monoclinic Mg4YbSrSb4 (P2/m, No. 10) was studied in PBEsol+U (remark: 4f levels left out), where its calculated Eg^dir equals 0.698 eV.
Within PET-OMAD-S (machine-learned potential), orthorhombic NbTaAsP (Imm2, No. 44) is found to have an average volume per atom of 16.3 Å3/atom.
Within PBE, rhombohedral Al2Sc2YN5 (R3m, No. 160) (remark: doubtful: the gap is so narrow that the bands may be inverted) is found to have a me* of 0.29 m_e.
Within r2SCAN, Ta5MoN6 (Pmm2) is found to have a density of states within about 0.4 eV of the Fermi energy of 0.176 states/eV per atom.
Within PBE, CrAl3O6 (R3) (at 6 GPa) (remark: doubtful) is found to have a harmonic average of the effective mass of holes over crystal directions of 5.762 m_e.
Within LDA, AgSe2NbO7 (Cmcm) (remark: doubtful: it includes the strain energy of another functional's geometry) is found to have an enthalpy of formation of -1.54 eV/atom.
zincblende zinc telluride was studied in PET-MAD-S 1.6 (machine-learned potential), where its bulk modulus B equals 47 GPa. Experimentally, it has a bulk modulus of 51 GPa (cubic ZnS type, mean cation polyhedral modulus, equals crystal's by symmetry).
Within PBEsol, rhombohedral Ga2PtIrSc4 (R-3m, No. 166) is found to have a density of states within about 0.2 eV of the Fermi energy of 0.489 states/eV per atom.
trigonal Ga2NP (P3m1, No. 156) (-4.5% biaxial strain parallel to (0001)) was studied in r2SCAN, where its calculated VBM–CBM gap equals 0.00 eV.
Within Stillinger-Weber (force field), monoclinic HgCdS2 (Cm, No. 8) (-0.5% uniaxial strain parallel to [100]) is found to have an elastic strain energy of 0.175 meV per atom and an axial stress under uniaxial loading (tensile positive) of -0.435 GPa.
Within HSE06, trigonal VScBr6 (P-31m, No. 162) is found to have a calculated VBM–CBM gap of 0.00 eV.
Within PBEsol, rhombohedral magnesium germanium nitride (MgGeN2) (R3m, No. 160) (+1.5% biaxial strain parallel to (0001)) is found to have a lowest Γ-point phonon frequency excluding acoustic modes (imaginary reported as negative) of 155.2 cm-1.
Cu3Au-type Ir3V was studied in MS2, where its density of states within about 0.2 eV of the Fermi energy equals 0.476 states/eV per atom and its average Fermi velocity equals 5.206 10⁵ m/s.
rhombohedral Co3IrGeSi3 (R3, No. 146) (P = 10 GPa) was studied in SevenNet-l3i5 (machine-learned potential), where its lowest Γ-point phonon frequency excluding acoustic modes (imaginary reported as negative) equals 119.0 cm-1.
trigonal lanthanum gadolinium oxide (LaGdO3) (P3m1, No. 156) was studied in HSE06, where its calculated VBM–CBM gap equals 5.53 eV.
WReTe4 (Cm) (at 3 GPa) was studied in r²SCAN+D3(BJ), where its average volume per atom equals 24.2 Å3/atom.
Within optB88-vdW, orthorhombic SbTaN2O (Fmmm, No. 69) is found to have a harmonic average of the effective mass of holes over crystal directions of 0.135 m_e.
Within HSEsol, rhombohedral Ti2AlCuO6 (R3, No. 146) (+1.2% biaxial strain parallel to (0001)) is found to have a calculated VBM–CBM gap of 2.25 eV.
Within PBEsol, tetragonal Pb3S2Se (I4/mmm, No. 139) is found to have a lowest Γ-point phonon frequency excluding acoustic modes (imaginary reported as negative) of 29.13 cm-1.
Within PBE, tetragonal Nb2ScKO6 (P4/mmm, No. 123) is found to have a crystal density of 4.737 g/cm^3, a mean NN distance of 2.147 angstrom, a lattice parameter a of 4.018 angstrom, a unit cell dimension c of 7.942 angstrom and an average Sc-site bond length (12 nearest neighbors) of 2.738 angstrom.
monoclinic InScY6N8 (C2/m, No. 12) was studied in PBE (remark: doubtful: it includes the strain energy of another functional's geometry), where its enthalpy of formation equals -1.68 eV/atom.
Within GFN1-xTB (tight binding), monoclinic SnSi4Ge5 (Cm, No. 8) is found to have a bulk modulus B of 75 GPa.
Within MACE-MPA-0 (machine-learned potential), Mn3Sn (P63/mmc) (-1% biaxial strain in the (0001) plane) is found to have an elastic strain energy of 1.892 meV per atom and an average in-plane normal stress (+ tensile, − compressive) of -2.334 GPa.
Within SevenNet-l3i5 (machine-learned potential), monoclinic Au2AsPO8 (C2, No. 5) is found to have a shear modulus (VRH average) of 13.66 GPa, a Hill Young's modulus EH of 34.84 GPa, a Poisson's ratio (Voigt–Reuss–Hill average) of 0.276, a polycrystalline longitudinal sound velocity of 2.840 km/s, a transverse acoustic velocity vT in polycrystalline form of 1.580 km/s and a Debye temperature from elastic constants of 208.4 K.
cubic yttrium orthoferrite (YFeO3) (Pm-3m, No. 221) was studied in PBE, where its crystal density equals 5.917 g/cm^3, its mean NN distance equals 2.048 angstrom, its lattice parameter a equals 3.782 angstrom and its average Fe-site bond length (6 nearest neighbors) equals 1.891 angstrom. In the lab, YFeO3 (perovskite, Pnma) shows a density of 5.667 g/cm³ (from unit-cell volume).
tetragonal NbTa (P4/nmm, No. 129) (ordered P4/nmm structure with 75% unlike-atom pairs) was studied in PET-OMat-S (machine-learned potential), where its enthalpy of formation equals 0.00 eV/atom.
Within SevenNet-l3i5 (machine-learned potential), tetragonal Zr2NaScO6 (I-42m, No. 121) is found to have a lowest Γ-point phonon frequency excluding acoustic modes (imaginary reported as negative) of -225.0 cm-1.
A nanosheet of MoWTe4 was studied in PBE, where its calculated Eg^dir equals 1.040 eV.
Within PBE+D4, BiSb (Fm-3m) is found to have an enthalpy of formation of 0.02 eV/atom.
Within r2SCAN, orthorhombic WTaC2 (Pmm2, No. 25) is found to have a longest center-to-vertex distance in the C coordination polyhedron of 2.271 angstrom.
Within PBE+D3(BJ), hexagonal ReWS2Se2 (P-6m2, No. 187) is found to have a magnetic moment of 0.06 μB/atom.
K4PtNiH4 (P4/mmm) was studied in PBE (remark: without LO-TO splitting), where its highest Γ-point phonon frequency equals 2006 cm-1.